Computed values

crystal & space group & theory & remark & total magnetic moment per atom [μ_B/atom] \\
\hline
MoTaN & P4/nmm & GGA-PBE & - & 0.0 \\
lanthanum nickel carbide & Amm2 & r²SCAN & - & 0.0 \\
NaCdPb2 & P4/mmm & r²SCAN & - & 0.0 \\
ruthenarsenite (ruthenium arsenide) & - & GGA-PBE & - & 0.1 \\
PdBiO₂I & Cmcm & HSE & - & 0.0 \\
BeCoP & Pnma & r²SCAN & - & 0.0 \\
Al₃Sc₂Si₂ & C2/m & GGA-PBE & - & 0.0 \\
VAlCsF₆ & Imma & GGA-PBE & - & 0.3 \\
AlMn₂Ti₂Li & C2/m & r²SCAN & - & 0.6 \\
Ni₁₁Mg & C2/m & r²SCAN & - & 0.6 \\
Al₂Sr₃Si₂ & Immm & GGA-PBE & - & 0.0 \\
SnLiSe₂ & P3̄m1 & r2SCAN+rVV10 & - & 0.0 \\
NiTi₂P₂ & Pmc2₁ & GGA-PBEsol & - & 0.0 \\
sodium hexahydroxostannate & R3̄ & r2SCAN+rVV10 & - & 0.0 \\
diaspore (AlO(OH)) & Pnma & r2SCAN+rVV10 & - & 0.0 \\
Mn2HF3 & P21 & r2SCAN+U & - & 0.0 \\
cesium tetrachlorochromate(II) & I4₁md & GGA-PBE & - & 0.6 \\
PdBi & P213 & GGA-PBE & - & 0.0 \\
Sc₂Gd₂Ba₃O₉ & R32 & GGA-PBE & - & 0.0 \\
VIBr & Pca2₁ & r²SCAN & - & 1.0 \\
AuIrCa₂ & Fm3̄m & r²SCAN & - & 0.0 \\
KC9 & C2/m & r2SCAN+rVV10 & - & 0.0 \\
IrTiP & P6̄2m & r²SCAN & - & 0.0 \\
NaHF(BF4) & C2 & r²SCAN & - & 0.0 \\
In3GaS4 & P-6m2 & r²SCAN & - & 0.0 \\
Mn₆Zr₂NdSi₆ & I4/mmm & r²SCAN & 4f moments left out; the magnetic order is undecided & 0.3 \\
ScBe₂F₇ & Immm & r²SCAN & - & 0.0 \\
Ti₃P & Pm3̄n & r²SCAN & - & 0.0 \\
strontiohurlbutite (SrBe₂P₂O₈) & - & r²SCAN & - & 0.0 \\
Rh₅Nb₄As₅ & I4̄ & r²SCAN & - & 0.0 \\
Cs2Cu3SnF12 & R-3m & r²SCAN & the magnetic order is undecided & 0.1 \\
SnNiCo₄Mn₄ & R3m & GGA-PBE & - & 1.8 \\